Relaxed structures from a DFT study of perovskite BaTiO3 with 1 Na for Ba and 1 F for O in 8 formula units; lowest arrangement found, stress-free

They can include metastable forms, forms that only their symmetry keeps from distorting, and reference structures, such as a clean host or a free molecule. Many lattices were held, and may come from another functional. Learned potentials proposed many of the starting structures, and made any amorphous part.

A crystal, started in the perovskite structure (7 Ba, 1 F, 1 Na, 23 O and 8 Ti atoms), relaxed in r2SCAN+rVV10 with the lattice free:
40
Lattice="7.883 -0.0041 0.003 -0.0039 7.9797 -0.0163 0.0029 -0.0168 8.0969" pbc="T T T"
Ba 7.833 0.055 0.006
Ba 7.843 3.99 0
O 1.973 5.995 0.025
O 1.984 1.965 0.09
O 5.882 1.967 0.094
O 5.892 5.971 0.087
Ti 5.856 2.032 1.935
Ti 1.966 2.055 1.918
Ti 1.957 6.092 1.884
Ti 5.83 6.078 1.912
O 0.012 1.956 2.068
O 3.943 1.965 2.096
O 1.978 3.946 2.053
O 5.907 3.928 2.064
O 3.922 5.937 2.105
O 0.047 5.962 2.057
O 1.972 7.909 2.079
O 5.913 7.927 2.075
Ba 3.948 3.987 4.042
Ba 7.857 3.989 4.031
Ba 3.946 0.029 4.057
Ba 7.866 0.027 4.052
F 1.958 5.96 4.084
O 1.967 1.972 4.163
O 5.905 1.964 4.161
O 5.904 5.968 4.154
Ti 5.877 2.037 6.024
Ti 1.969 2.068 6.012
Ti 5.932 6.067 6.007
O 7.879 1.945 6.148
O 3.932 1.952 6.139
O 1.957 3.945 6.111
O 5.897 3.921 6.131
O 3.887 5.932 6.077
O 7.877 5.954 6.111
O 1.965 7.899 6.087
O 5.883 7.918 6.122
Ti 2.032 6.09 6.247
Na 3.994 0.224 7.979
Ba 3.957 3.971 8.089

A crystal, started in the perovskite structure (Ba7NaTi8O23F), relaxed in PBEsol with the lattice free:
{"group": "Cm", "cell": {"a": 11.189, "b": 11.181, "c": 8.063, "beta": 90.22}, "sites": [["Ba", "2a", 0.0003, 0.5, 0.4984], ["Ba", "2a", 0.0046, 0, 0.5003], ["Ba", "2a", 0.4999, 0, 0.0005], ["Ba", "4b", 0.2528, 0.2477, 0.4998], ["Ba", "4b", 0.2529, 0.246, 0.0001], ["F", "2a", 0.2478, 0.5, 0.5059], ["Na", "2a", 0.021, 0, 0.9863], ["O", "2a", 0.2478, 0, 0.0111], ["O", "2a", 0.2486, 0, 0.513], ["O", "2a", 0.251, 0.5, 0.0048], ["O", "4b", 0.122, 0.1255, 0.7578], ["O", "4b", 0.1229, 0.1261, 0.2588], ["O", "4b", 0.1234, 0.375, 0.7558], ["O", "4b", 0.1234, 0.375, 0.2558], ["O", "4b", 0.37, 0.3765, 0.2607], ["O", "4b", 0.3702, 0.3769, 0.7522], ["O", "4b", 0.3717, 0.1244, 0.2563], ["O", "4b", 0.3718, 0.1243, 0.7585], ["O", "4b", 0.499, 0.2505, 0.0112], ["O", "4b", 0.4992, 0.2502, 0.5133], ["Ti", "2a", 0.2537, 0, 0.2399], ["Ti", "2a", 0.2553, 0, 0.7445], ["Ti", "2a", 0.2607, 0.5, 0.2349], ["Ti", "2a", 0.2623, 0.5, 0.7722], ["Ti", "4b", 0.0075, 0.248, 0.2383], ["Ti", "4b", 0.0088, 0.2495, 0.7432]]}

A crystal, started in the perovskite structure (7 Ba, 1 F, 1 Na, 23 O and 8 Ti atoms), relaxed in PBEsol with the lattice free:
40
Lattice="7.8644 -0.0034 0.0022 -0.0031 7.9496 -0.0147 0.0021 -0.0151 8.0685" pbc="T T T"
Ba 7.807 0.058 0.004
Ba 7.818 3.976 -0.001
O 1.958 5.971 0.027
O 1.963 1.964 0.087
O 5.867 1.968 0.089
O 5.876 5.945 0.085
Ti 1.956 2.047 1.917
Ti 5.842 2.025 1.933
Ti 5.818 6.048 1.912
Ti 1.946 6.062 1.883
O -0.001 1.951 2.065
O 3.924 1.964 2.095
O 1.964 3.939 2.052
O 5.887 3.921 2.062
O 0.034 5.937 2.056
O 3.904 5.914 2.102
O 1.955 7.884 2.081
O 5.896 7.904 2.074
Ba 3.932 0.034 4.04
Ba 7.838 0.032 4.035
Ba 3.935 3.972 4.026
Ba 7.83 3.973 4.015
O 1.951 1.967 4.141
O 5.883 1.96 4.139
F 1.944 5.935 4.072
O 5.884 5.945 4.132
Ti 5.867 2.029 6.004
Ti 1.964 2.059 5.991
Ti 5.914 6.038 5.984
O 7.845 1.941 6.126
O 3.91 1.951 6.113
O 1.941 3.937 6.091
O 5.874 3.915 6.11
O 3.872 5.909 6.055
O 7.85 5.93 6.09
O 1.944 7.876 6.061
O 5.865 7.895 6.097
Ti 2.017 6.062 6.222
Na 3.985 0.202 7.952
Ba 3.942 3.957 8.06

A crystal, started in the perovskite structure (Ba7NaTi8O23F), relaxed in LDA with the lattice free:
{"group": "Cm", "cell": {"a": 11.071, "b": 11.074, "c": 7.967, "beta": 90.12}, "sites": [["Ba", "2a", 0.0038, 0, 0.5007], ["Ba", "2a", 0.4991, 0, 0.0013], ["Ba", "2a", 0.4999, 0, 0.4993], ["Ba", "4b", 0.252, 0.2479, 0.5005], ["Ba", "4b", 0.252, 0.2463, 0.0008], ["F", "2a", 0.2487, 0.5, 0.5056], ["Na", "2a", 0.0205, 0, 0.9848], ["O", "2a", 0.2482, 0, 0.0095], ["O", "2a", 0.2491, 0, 0.5111], ["O", "2a", 0.2513, 0.5, 0.0048], ["O", "4b", 0.123, 0.125, 0.7577], ["O", "4b", 0.1241, 0.1258, 0.2584], ["O", "4b", 0.1246, 0.3755, 0.7552], ["O", "4b", 0.125, 0.3756, 0.2559], ["O", "4b", 0.3714, 0.3765, 0.7516], ["O", "4b", 0.3714, 0.376, 0.2611], ["O", "4b", 0.373, 0.1249, 0.7581], ["O", "4b", 0.3732, 0.1249, 0.2558], ["O", "4b", 0.4994, 0.2507, 0.0097], ["O", "4b", 0.4999, 0.2502, 0.5114], ["Ti", "2a", 0.2513, 0, 0.2418], ["Ti", "2a", 0.2527, 0, 0.7464], ["Ti", "2a", 0.2582, 0.5, 0.236], ["Ti", "2a", 0.2604, 0.5, 0.7714], ["Ti", "4b", 0.0048, 0.2476, 0.2401], ["Ti", "4b", 0.0064, 0.2496, 0.7447]]}
